IrLa2 [Pnma] | r²SCAN | density of states at the Fermi level 0.83 per eV per atom
SeY2Zn2 [R-3m] | r²SCAN | density of states at the Fermi level 0.76 per eV per atom
Ca2Cu4GeSi [P-3m1] | r²SCAN | density of states at the Fermi level 0.30 per eV per atom
Sc2WRh5B2 [P4/mbm] | r²SCAN | density of states at the Fermi level 0.58 per eV per atom
TiVZn4 [P4/mmm] | r²SCAN | density of states at the Fermi level 0.31 per eV per atom
CuHf4Rh [P4/mmm] | r²SCAN | density of states at the Fermi level 0.55 per eV per atom
GaPPd6Sr2 [R-3m] | r²SCAN | density of states at the Fermi level 0.074 per eV per atom
CrRu2Sb [Fm-3m] | r²SCAN | density of states at the Fermi level 0.77 per eV per atom
CoNiSn4Y2 [Pm] | r²SCAN | density of states at the Fermi level 0.28 per eV per atom
NpSbTe [P4/nmm] | r²SCAN+rVV10 | density of states at the Fermi level 0.15 per eV per atom
BaMgGe2 [Pnma] | r²SCAN | density of states at the Fermi level 0.17 per eV per atom
SrCaLa [P4/nmm] | r²SCAN | density of states at the Fermi level 1.12 per eV per atom